Calculated properties

Crystal	System	Method	Remark	Result
the aqueous cleavage of the Si-N bond of SiF3-N(SiH3)2 (a cluster model of silicon nitride) by water	no further explicit waters, etchant at 1 mol/L, associative path	LC-ωPBE-D3(BJ)/SMD//B3LYP-D4	this method missed its lab check; the change with temperature is unreliable; ωB97M-V's Si-N barriers are far below those from measured etch rates	lg(k/s⁻¹) per bond from Eyring theory in pure H2O at 80 °C -4.4; lg(k/s⁻¹) per bond from Eyring theory in pure H2O at 160 °C -2.1
aqueous oxidation of the Si-H bond of Si(OH)-H on an edge of a ten-atom cage cut from silicon and capped with H, as on a (100) face (a cluster model of silicon) by ClO⁻	3 further explicit waters, etchant at 1 mol/L, multistep oxidation	ωB97M-V/C-PCM//B3LYP-D4	this method missed its lab check; the change with temperature is unreliable; only the oxidant's O transfer was searched, and its Cl transfer may be much faster	per-bond log10 TST rate (rate in s⁻¹) for 1 M etchant at T = 80 °C 1.5
Zr–N bond cleavage in Zr(OH)3-NHZr(OH)3 (a cluster model of an oxidized zirconium nitride surface) by HF2⁻ in aqueous solution	3 further explicit waters, etchant at 1 mol/L, a path on which the metal first binds the new group	ωB97M-V/C-PCM//B3LYP-D4	this method missed its lab check; the change with temperature is unreliable; the metal has fewer neighbors than in many solids, so may react far more easily than its film; the metal may hold too few waters; ωB97M-V's barriers on metals are below measured ones; forms with a further bridge, which can be much lower, were left out	per-bond log10 TST rate (rate in s⁻¹) for 1 M etchant at T = 80 °C 1.6
the aqueous cleavage of the Si-Ge bond of SiH2(GeH3)-GeH3 (a cluster model of SiGe) by OH⁻	6 further explicit waters, etchant at 1 mol/L, associative path	LC-ωPBE-D3(BJ)/SMD//B3LYP-D4	this method missed its lab check; the change with temperature is unreliable; ωB97M-V's barriers for Ge and SiGe are far above those from measured etch rates	per-bond log10 TST rate (rate in s⁻¹) for 1 M etchant at T = 80 °C 1.1
aqueous Si–C bond cleavage in the low-k SiCOH model cluster Si(OSiH3)(OH)2–CH3 by H2O with the assistance of ethylenediamine	3 further explicit waters, etchant at 1 mol/L, associative path	r2SCAN-D4/SMD//B3LYP-D4	this method missed its lab check; the change with temperature is unreliable	per-bond log10 TST rate (rate in s⁻¹) for 1 M etchant at T = 80 °C -9.0
Si nitride Si-N bond cleavage by OH⁻ (SiF3-N(SiH3)2 cluster, aqueous phase)	no further explicit waters, etchant at 1 mol/L, associative path	PBE0-D3(BJ)/SMD//B3LYP-D4	this method missed its lab check; the change with temperature is unreliable; with so few waters the barrier may be far off; ωB97M-V's Si-N barriers are far below those from measured etch rates	per-bond log10 TST rate (rate in s⁻¹) for 1 M etchant at T = 80 °C -0.6
Ge(OH)3-OGe(OH)3 + H2C2O4 Ge-O bond-cleavage step in water, on a cluster model of GeO2	3 further explicit waters, etchant at 1 mol/L, associative path	ωB97M-V/C-PCM//B3LYP-D4	this method missed its lab check; the change with temperature is unreliable	per-bond log10 TST rate (rate in s⁻¹) for 1 M etchant at T = 80 °C 0.5
aqueous Al(OH)2(H2O)-NHAl(OH)2(H2O) + NH3 reaction (Al–N cleavage, AlN cluster model)	3 further explicit waters, etchant at 1 mol/L, a path on which the metal first binds the new group	PBE0-D3(BJ)/SMD//B3LYP-D4	this method missed its lab check; the metal has fewer neighbors than in many solids, so may react far more easily than its film; the metal may hold too few waters; ωB97M-V's barriers on metals are below measured ones; forms with a further bridge, which can be much lower, were left out	per-bond log10 TST rate (rate in s⁻¹) for 1 M etchant at T = 25 °C 1.5
the aqueous cleavage of the In-O bond of In(OH)2(H2O)-OSi(OH)3 (a cluster model of a silicate of In) by H2O2 (keeping its O-O bond)	3 further explicit waters, etchant at 1 mol/L, a path on which the metal first binds the new group	LC-ωPBE-D3(BJ)/SMD//B3LYP-D4	this method missed its lab check; the change with temperature is unreliable; a structure keeps a stray imaginary mode; the metal has fewer neighbors than in many solids, so may react far more easily than its film; the metal may hold too few waters; ωB97M-V's barriers on metals are below measured ones; forms with a further bridge, which can be much lower, were left out	per-bond log10 TST rate (rate in s⁻¹) for 1 M etchant at T = 80 °C 6.3
cleavage of the Al–O bond by aqueous OH⁻ in the AlCl2(H2O)-OAl(OH)2(H2O) cluster model of Al2O3	3 further explicit waters, etchant at 1 mol/L, hydrolysis	ωB97M-V/C-PCM//B3LYP-D4	this method missed its lab check; the change with temperature is unreliable; the metal has fewer neighbors than in many solids, so may react far more easily than its film; the metal may hold too few waters; ωB97M-V's barriers on metals are below measured ones; forms with a further bridge, which can be much lower, were left out	per-bond log10 TST rate (rate in s⁻¹) for 1 M etchant at T = 80 °C 7.3
aqueous reaction Si(OH)3-OH + H3PO4 (Si-O bond cleavage)	4 further explicit waters, etchant at 1 mol/L, associative path	r2SCAN-D4/SMD//B3LYP-D4	this method missed its lab check; the change with temperature is unreliable	per-bond log10 TST rate (rate in s⁻¹) for 1 M etchant at T = 80 °C 2.5; per-bond log10 TST rate (rate in s⁻¹) for 1 M etchant at T = 160 °C 2.5
rupture of the silicon–silicon bond in a SiH(SiH3)(OH)-SiH3 cluster representing silicon by HF together with H3O⁺ in aqueous medium	3 further explicit waters, etchant at 1 mol/L, its parts already together, associative path	ωB97M-V/C-PCM//B3LYP-D4	this method missed its lab check; the change with temperature is unreliable	base-10 logarithm of the per-bond Eyring rate in s⁻¹ at 80 °C and a pre-associated etchant concentration of 1 mol L⁻¹ -8.2
H3PO4-aided water scission of the Si-O bond in SiF3-OH, in the aqueous phase	3 further explicit waters, etchant at 1 mol/L, associative path	ωB97M-V/C-PCM//B3LYP-D4	this method missed its lab check; the change with temperature is unreliable	per-bond log10 TST rate (rate in s⁻¹) for 1 M etchant at T = 80 °C 3.8; per-bond log10 TST rate (rate in s⁻¹) for 1 M etchant at T = 160 °C 3.5
the aqueous oxidation of the Si-H bond of Si(GeH3)F2-H (a cluster model of SiGe) by HO2⁻	3 further explicit waters, etchant at 1 mol/L, multistep oxidation	PBE0-D3(BJ)/SMD//B3LYP-D4	this method missed its lab check; the change with temperature is unreliable	per-bond log10 TST rate (rate in s⁻¹) for 1 M etchant at T = 80 °C 4.5
Si–Si bond oxidation by ClO⁻ in water at a SiH(OH)-Si edge site of the H-capped Si10 cage cluster modeling Si(100)	3 further explicit waters, etchant at 1 mol/L, multistep oxidation	r2SCAN-D4/SMD//B3LYP-D4	this method missed its lab check; the change with temperature is unreliable; only the oxidant's O transfer was searched, and its Cl transfer may be much faster	per-bond log10 TST rate (rate in s⁻¹) for 1 M etchant at T = 80 °C 6.0
Si–N hydrolysis at Si(NH2)2-NH in cyclic Si(NH2)2NH(SiH2NH)3 (silicon nitride cluster model, aq, H3PO4-assisted)	3 further explicit waters, etchant at 1 mol/L, associative path	r2SCAN-D4/SMD//B3LYP-D4	this method missed its lab check; the change with temperature is unreliable; probably overstates the barrier, as another protonated group would leave first; another path, with a much lower barrier, may be taken instead; ωB97M-V's Si-N barriers are far below those from measured etch rates	per-bond log10 TST rate (rate in s⁻¹) for 1 M etchant at T = 80 °C 4.8; per-bond log10 TST rate (rate in s⁻¹) for 1 M etchant at T = 160 °C 6.2